Computed values

compound & system & functional & remark & Bader net atomic charge of the reacting C at the saddle point [e] & Bader net atomic charge of the reacting H at the saddle point [e] \\
\hline
TiN(100) (clean surface) & reaction LaCp3 → C15H14La* + H* (by C-H scission, on the surface's metal atoms; LaCp3 = tris(cyclopentadienyl)lanthanum) at a full inhibitor layer of aniline (bound by aniline → C6H6N* + ½ H2; 4.5 per nm²), less one molecule per cell,, surface cell area 1.78 nm² & r2SCAN+rVV10 & - & -0.48 & 0.39 \\
bare ruthenium(10-10) & reaction Hf(NMe2)4 → C8H23HfN4* + H* (by C-H scission; Hf(NMe2)4 = tetrakis(dimethylamido)hafnium) at a full inhibitor layer of (dimethylamino)trimethylsilane (bound by SiMe3(NMe2) → SiC5H14N* + ½ H2; 2.2 per nm²), surface cell area 0.92 nm² & r2SCAN+rVV10 & its electronic state is in doubt; r2SCAN+rVV10's magnetism here may be an artefact & 0.30 & -0.12 \\
bare tungsten(110) & reaction Hf(MeCp)2Me2 → C14H19Hf* + H* (by C-H scission; Hf(MeCp)2Me2 = dimethylbis(methylcyclopentadienyl)hafnium) at a full inhibitor layer of bis(dimethylamino)dimethylsilane (bound by SiMe2(NMe2)2 → SiC4H12N* + C2H6N*; 1.3 per nm²), surface cell area 1.48 nm² & r2SCAN+rVV10 & the inhibitors move aside, over an unknown barrier & -0.33 & -0.13 \\